Compound & Space group & System & Theory & Remark & Energy of substitution [eV] \\
\hline
monoclinic yttrium niobate & - & In substituting for Nb, 1 in 4 & HSE06 & - & 9.24 \\
Ag$_2$MgGeS$_4$ & Pmn2$_1$ & Sb substituting for Ge, 1 in 4 & HSE06 & - & 1.68 \\
C15 Cr$_2$Nb & Fd-3m & Sb substituting for Nb, 1 in 8 & MS1 & - & -0.20 \\
Al$_3$B$_3$As$_4$Sb$_2$ & P3m1 & S substituting for As (site 2 of 4), 1 in 12 & MACE-MPA-0 (machine-learned potential) & - & -0.56 \\
Pt$_3$Fe & P4/mmm & vanadium substituting for Fe, 1 in 8 & r2SCAN+rVV10 & doubtful & -1.02 \\
ilmenite CdSnO3 & R-3 & Rh substituting for Sn, 1 in 8 & r2SCAN+D3(BJ)-ATM & doubtful: it includes the strain energy of another functional's geometry & 3.66 \\
ordered Zr$_{0.5}$Ti$_{0.5}$Se$_{1.5}$Te$_{0.5}$ & Pm & As substituting for Te (next to 2 Ti and 1 Zr), 1 in 4 & HSE06+D3(BJ) & - & 1.07 \\
PtRhV$_6$ & Pm-3 & Fe substituting for Rh, 1 in 4 & PBEsol & - & 0.40 \\
Sc5As4S & I4/m & Sn substituting for As, 1 in 16 & PBEsol & - & 2.17 \\
hafnium triselenide (HfSe$_3$) & P2$_1$/m & Pb substituting for Se (site 2 of 3), 1 in 24 & rev-vdW-DF2 & doubtful: it includes the strain energy of another functional's geometry & 0.05 \\
magnesium indium selenide (MgIn$_2$Se$_4$) & I-4 & Ge substituting for In (site 1 of 2), 1 in 10 & PBEsol & - & 1.41 \\
Fe$_2$ScSr$_3$O$_9$ & P-3m1 & La substituting for Sr (site 2 of 2), 1 in 9 & GAM & doubtful: it includes the strain energy of another functional's geometry & -3.02 \\
Zr5C3Sn2 & C2/m & S substituting for C (site 2 of 2), 1 in 9 & BEEF-vdW & doubtful: it includes the strain energy of another functional's geometry & -0.27 \\
PtSi$_3$As$_2$ & P1 & Pd substituting for Pt (site 2 of 2), 1 in 6 & PET-OMAD-S (machine-learned potential) & - & 0.78 \\
Ti3NbGe8 & C222 & V substituting for Nb, 1 in 4 & optB88-vdW & doubtful: it includes the strain energy of another functional's geometry & 0.64 \\
Cu2InFeSe4 & I-42m & Ag substituting for Cu, 1 in 8 & SevenNet-l3i5 (machine-learned potential) & - & 0.30 \\
ordered Mg$_{0.5}$Cd$_{0.5}$S & P3m1 & Mn substituting for Cd (site 2 of 3), 1 in 9 & HSE06 & doubtful: it includes the strain energy of another functional's geometry & -0.89 \\
Ga$_4$CaO$_7$ & C2/c & Mo substituting for Ga (site 2 of 2), 1 in 16 & HSE06 & - & 3.11 \\
ordered Cd$_{0.5}$Hg$_{0.5}$S$_{0.5}$Te$_{0.5}$ & I2$_1$2$_1$2$_1$ & Bi substituting for Hg, 1 in 8 & r2SCAN & - & 0.94 \\
D011 nickel trialuminide & - & Fe substituting for Al (3-fold site), 1 in 24 & r2SCAN & - & 0.68 \\
AuMn$_2$S$_4$ & Fd-3m & Ag substituting for Au, 1 in 4 & r2SCAN & doubtful: it includes the strain energy of another functional's geometry & -0.41 \\
paramontroseite VO2 & Pnma & Na substituting for V, 1 in 8 & HSE06 & doubtful: it includes the strain energy of another functional's geometry & 3.68 \\
yttrium indium oxide (YInO$_3$) & P6$_3$cm & Te substituting for In, 1 in 6 & PBEsol & - & 3.07 \\
NaH2I & P21/m & Te substituting for I, 1 in 8 & rev-vdW-DF2 & - & 2.77 \\